Formula	Space group	System	Theory	Remark	Result
Al1 Pd1	P2$_{1}$3	jump of one host Pd atom into a neighboring Pd vacancy, migration path of 3 Å, initial-to-final site vector (0.2, -0.3, 0.5) in crystal coordinates	r²SCAN + a wind-force scattering model	this method missed its lab check; its sign is often wrong in transition metals	electron-wind coefficient K, the wind's effective charge times the resistivity (negative if pushed along the electron flow) (current along the jump) -261 μΩ cm
gas-phase dissociative electron attachment e⁻ + ZnMe(nPr) → ZnMe⁻ + nPr	-	-	ωB97M-V//ωB97X-D3(BJ)	not checked against measurements	thermochemical threshold energy at 0 K 2.11 eV
amorphous Si$_{3}$N$_{4}$, surface groups: 4.3 NH$_{2}$/nm² + 4.3 NH/nm²	-	reaction N-H* + Ru(EtCp)2 → N-Ru(EtCp)* + EtCpH (Ru(EtCp)2 = bis(ethylcyclopentadienyl)ruthenium) at a full inhibitor layer of butylamine (bound by BuNH2 → C4H11N*; 1.7 per nm²), 1.16 nm² supercell	ωB97M-V//r²SCAN+rVV10	not checked against measurements; an unconfirmed saddle; its edge-sharing tetrahedra may be unusually reactive; one patch of a glass that a learned potential made; the slab has a lower form	transition-state energy (relative to the separated reactants) 1.89 eV; activation barrier (from the adsorbed state) 3.18 eV; shift of the transition-state energy by the inhibitor (inhibited less uninhibited surface, each at its best site) -0.10 eV
amorphous Al2O3 with 7.2 OH per nm²	-	reaction Ru(tmm)(CO)3 → Ru(tmm)(CO)2* + CO (Ru(tmm)(CO)3 = tricarbonyl(trimethylenemethane)ruthenium) at a full inhibitor layer of acetylacetone (enol) (bound by Hacac + OH* → C5H7O2* + H2O; 3.6 per nm²), 1.11 nm² cell	optB88-vdW//r²SCAN+rVV10	not checked against measurements; a surface atom is drawn up, over an unknown barrier; one patch of a glass that a learned potential made; the slab has a lower form	reaction energy (from the separated reactants to the adsorbed products) 1.37 eV; reaction energy (from the separated reactants to the separated products) 1.41 eV
gas-phase reaction [Ca(NMe2)2]2 → 2 Ca(NMe2)2	-	-	a collision-limit estimate on ωB97M-V//PBE0-D3(BJ)	not checked against measurements	log10 of an upper bound on the high-pressure rate constant in s⁻¹ (200 °C) -10.6; log10 of an upper bound on the high-pressure rate constant in s⁻¹ (300 °C) -5.4; log10 of an upper bound on the high-pressure rate constant in s⁻¹ (400 °C) -1.8
free-standing β-Ga$_{2}$O$_{3}$ (001) slab (C2/m phase) with 6 cation layers	-	indexed on a 12.2 × 3.0 × 5.8 Å cell, 2×1 cell, with 1 × (O replaced by 2 Cl) on each face per 37 Å² cell	r²SCAN+rVV10	not checked against measurements	mean bond length of Cl bound to 2 cations (at the surface) 2.38 Å; mean Bader charge of Cl bound to 2 cations (at the surface) -0.58 e; mean bond length of O bound to 2 cations (at the surface) 1.81 Å; mean Bader charge of O bound to 2 cations (at the surface) -1.23 e; mean bond length of O bound to 3 cations (at the surface) 1.89 Å; mean Bader charge of O bound to 3 cations (at the surface) -1.27 e
H-terminated Si(100)-(2×1) (one H per dimer atom)	-	band of the antisymmetric Mo-Cl stretch of Cl bonded to Mo (the lower in wavenumber of 2 such; one mode per cell) at the reacting site after the step Si-H* + MoCl5 → Si-MoCl4* + HCl, cell area 1.2 nm²	GGA-PBEsol	not checked against measurements; the product may have lower forms	infrared intensity (per cell, field normal to the surface) 0.0 km/mol
gaseous TeO2(OH)2	-	name: dihydroxodioxotellurium	binary-encounter-Bethe (BEB) theory on Hartree-Fock orbitals with an ωB97M-V threshold	not checked against measurements	peak total electron-impact ionization cross section 9.05 Å²; electron energy at the peak of the ionization cross section 96 eV
(2×2)-O_hcp/Ru(0001) at θ_O = 0.25	-	surface Ru atom (bonded to O and 9 Ru, and to F of the adsorbate; 1.2 Å below the adsorbate-free surface's top heavy atom; one of 3 alike) beside reacted SF4 (split into F3S (on Ru) and F (on Ru)), adsorbed at a surface density of 0.99 × 10¹⁴ per cm²	r²SCAN on r²SCAN+rVV10 geometries	other products may be lower	Bader charge of Ru (ground state) 0.39 e; Bader charge of Ru (with the core hole, counting its charge) 0.06 e; range of the initial-state Ru 3d5/2 shifts over the like atoms (highest less lowest) 0.10 eV
gaseous AlCl2(OSiMe3)	-	name: dichloro(trimethylsiloxo)aluminium	ωB97X-D3(BJ)	-	Al-Cl distance (center to ligand) 2.072 Å; Al-O distance 1.662 Å; Cl-Al-Cl angle 119 degrees; smallest Cl-Al-O angle 120 degrees; largest Cl-Al-O angle 121 degrees
Si0.5Ge0.5(100)-(2×1), with one F on each dimer atom	-	etch step (*Ge)2GeF2 → the surface without it + GeF2(g) (GeF2 leaving; once the site has reacted with 1 F2), 1.22 nm² cell	transition-state theory on rev-vdW-DF2//r²SCAN+rVV10	r2SCAN+rVV10 missed its lab check on barriers; one random arrangement of the alloy; the products lie above the transition state	log10 of the rate constant of crossing the barrier in s⁻¹ (25 °C) -0.6; log10 of the rate constant of crossing the barrier in s⁻¹ (250 °C) 5.8; log10 of the rate constant of crossing the barrier in s⁻¹ (600 °C) 9.2
gas-phase dissociative ionization e⁻ + Mo(NtBu)F → Mo(NtBu)⁺ + F + 2 e⁻	-	-	ωB97M-V//ωB97X-D3(BJ)	not checked against measurements	thermochemical threshold energy at 0 K 12.19 eV
bare (110) face of tungsten	-	(cyclopentadienyl)tris(dimethylamido)hafnium adsorbed on a full inhibitor layer of butanethiol (bound by BuSH → C4H9* + S* + ½ H2; 2.7 per nm²), less one molecule per cell,, 1.48 nm² supercell	r²SCAN+rVV10	-	shortest distance from the molecule's C to the surface's W 2.33 Å; height of the precursor's Hf above the undisturbed layer's top heavy atom 0.2 Å; net Bader charge of the adsorbed molecule -0.48 e
OH-terminated amorphous SiO$_{2}$ (4.1 OH nm⁻²)	-	etch step (*O)SiF3 + COF2(g) → *OCOF + SiF4(g) (COF2 breaking the last Si-O back bond; once the site has reacted with 2 HF), Si site, reactant r(Si-F) = 1.56, 1.57, 1.57 Å and r(Si-O) = 1.60 Å, rupture of the 1.60 Å bond, A$_{cell}$ = 1.45 nm²	RPBE//r²SCAN+rVV10	not checked against measurements; one patch of a glass that a learned potential made; one site of one small amorphous model; the surface is metastable, as it has a lower form	adsorption energy before reaction (negative if bound) 0.05 eV; reaction energy (from the separated reactants to the separated products) -0.32 eV; reaction energy (from the separated reactants to the separated products, at the best site found) -0.53 eV; reaction energy (from the separated reactants to the adsorbed products, before desorption) -0.20 eV
a-CaMgSi$_{2}$O$_{6}$	-	reaction Si-O + H2O → Si-OH + H-O of one molecule with one Si-O bond, at one 1.91 Å bond selected for low product energy, attacked Si coordinated by 5 O, leaving O by 2 Si and 1 Mg, its other bonds at 93° and 138° to the breaking bond	rev-vdW-DF2 on r²SCAN+rVV10 geometries	barely checked against measurements; a learned potential made the glass; other bonds change too; probably about 0.2 eV too low, to judge by coupled cluster on molecules; the search is unsure in glasses with a metal; the highest of 2 saddles	transition-state energy (relative to the free gas and the empty glass) 0.51 eV
interstitial O at the coincidence interface of Al3Sc(111) with N-terminated TiN(111)	-	one solute atom per 0.87 nm², matched at 1:4 surface cells, rotated by 0°, TiN strained by -3.4% and -3.4%	RPBE	the same calculation in r2SCAN missed its lab check; an idealized interface, with no sites tried inside the TiN; the fracture surfaces are metastable; the conductor would break within itself first	Rice-Wang change in the work of separation per solute atom (negative if embrittling) (solute on the TiN fracture surface) 2.96 eV
TiN(001)/a-Al$_{2}$O$_{3}$/TiN(001) stack with 5.2 additional O atoms per nm²	-	interface index 1	GGA-PBEsol	one small model of the interface; the same calculation in HSE06 failed its lab check	electron barrier from the Fermi level to the oxide's CBM 2.61 eV
gas-phase ion-pair formation e⁻ + AlF3(NCMe) → AlF2(NCMe)⁺ + F⁻ + e⁻	-	NCMe: acetonitrile	B2GP-PLYP-D3(BJ)//ωB97X-D3(BJ)	not checked against measurements	thermochemical threshold energy at 0 K 9.57 eV
Si$_{3}$H$_{8}$(ads) → SiH$_{3}$SiHSiH$_{3}$(ads) + H(ads) on C54-TiSi$_{2}$(131) (Si/Ti termination, a < b < c)	-	-	rev-vdW-DF2	not checked against measurements	reaction energy (each species adsorbed separately) -0.62 eV
an isolated pair of neutral Ga and Hg atoms	-	lowest electronic state found, classical scattering by the repulsive part of the potential, by centre-of-mass energy	scalar-relativistic PBE0	not checked against measurements	momentum-transfer cross section (at 100 eV) 4.82 Å²; momentum-transfer cross section (at 300 eV) 3.12 Å²; momentum-transfer cross section (at 1000 eV) 1.75 Å²; momentum-transfer cross section (at 3000 eV) 0.972 Å²
pair of bare W(110) and, as its reference, amorphous SiO$_{2}$ with 4.1 OH/nm²	-	initial uptake of isopropoxodimethylaluminium after the inhibitor (dimethylamino)trimethylsilane (100 Pa; a full layer wherever it stays), precursor partial pressure 10 Pa	transition-state theory on r²SCAN+rVV10 (no better than guessing on published processes)	this method missed its lab check on sticking probabilities; first steps on ideal surfaces, not a film's selectivity; one patch of a glass that a learned potential made; the limits are for a further step that takes 1 s or no time; the reference surface relaxed to a lower form; the slab has a lower form; this approach missed its lab check on selectivity; uptake on SiO2 is rough; uptake on W(110) is rough	lower limit of log10 of the uptake rate on W(110) over that on SiO2 (150 °C) 2.7; lower limit of log10 of the uptake rate on W(110) over that on SiO2 (250 °C) 2.7; upper limit of log10 of the uptake rate on W(110) over that on SiO2 (150 °C) 8.4; upper limit of log10 of the uptake rate on W(110) over that on SiO2 (250 °C) 7.2
the aqueous cleavage of the Si-N bond of Si(NH2)2(OH)-NHSiH3 (a cluster model of silicon nitride) by H2O2 (keeping its O-O bond)	-	3 further explicit waters, etchant at 1 mol/L, an alternative to the lowest path found, associative path	LC-ωPBE-D3(BJ)/SMD//B3LYP-D4	this method missed its lab check; ωB97M-V's Si-N barriers are far below those from measured etch rates	Gibbs energy barrier at 25 °C (largest rise from the reactants or any minimum reached first) 64.0 kJ/mol
B2 Co1 Mo2	Immm	-	r²SCAN+SOC	not checked against measurements	product ρλ of resistivity and mean free path (constant mean free path, along a) 10.5 ×10⁻¹⁶ Ω m²; product ρλ of resistivity and mean free path (constant mean free path, along b) 8.73 ×10⁻¹⁶ Ω m²; product ρλ of resistivity and mean free path (constant mean free path, along c) 14.0 ×10⁻¹⁶ Ω m²; product ρλ of resistivity and mean free path (constant mean free path, averaged over directions) 10.7 ×10⁻¹⁶ Ω m²
Se interstitial within a freestanding 1T-PtSe$_{2}$ monolayer	-	-	dielectric-dependent range-separated hybrid r²SCAN	a further charge may be stable	most stable charge with Fermi level in mid gap 0.00 e; highest stable charge 1 e; lowest stable charge -1 e